At the r²SCAN+rVV10 level, a surface W atom (bonded to 10 W, and to S of the adsorbate; level with the adsorbate-free surface's top heavy atom; one of 2 alike) beside reacted MeSH (split into CH3S (on W) and H (on W)) on clean W(110) (adsorbed at a surface density of 0.88 × 10¹⁴ per cm²) (remark: other products may be lower) shows a shortest bond length W-W of 2.68 Å, a longest bond length W-W of 3.24 Å and a bond length W-S (to the adsorbate) of 2.42 Å.